* Sr₃W₂O₉ [C2/c, monoclinic], electrons as charge carriers: r²SCAN + spin-orbit coupling absolute Seebeck coefficient S(T = 900 K) at doping level N = 1e+18 cm⁻³ -719 μV/K, absolute Seebeck coefficient S(T = 900 K) at doping level N = 1e+19 cm⁻³ -521 μV/K, absolute Seebeck coefficient S(T = 900 K) at doping level N = 1e+20 cm⁻³ -327 μV/K, absolute Seebeck coefficient S(T = 900 K) at doping level N = 1e+21 cm⁻³ -161 μV/K
* Sr₃Lu₂O₆ [I4/mmm, tetragonal], electrons as charge carriers: HSE06 + spin-orbit coupling absolute Seebeck coefficient S(T = 900 K) at doping level N = 1e+18 cm⁻³ -542 μV/K, absolute Seebeck coefficient S(T = 900 K) at doping level N = 1e+19 cm⁻³ -347 μV/K, absolute Seebeck coefficient S(T = 900 K) at doping level N = 1e+20 cm⁻³ -178 μV/K, absolute Seebeck coefficient S(T = 900 K) at doping level N = 1e+21 cm⁻³ -80 μV/K